Calculated properties

Calculations on MgCdZn₂S₄ (magnesium cadmium zinc sulfide) [#156] with DFT (PBE) yield a computed Eg of 1.61 eV.